Computed values

crystal, space group, functional, remark, energy of mixing from Ca2Ga2O5 and Ca2Al2O5 in the Ima2 structure [meV/atom]
Ga3AlCa4O10, C2, N12-SX, doubtful: it includes the strain energy of another functional's geometry, -7.018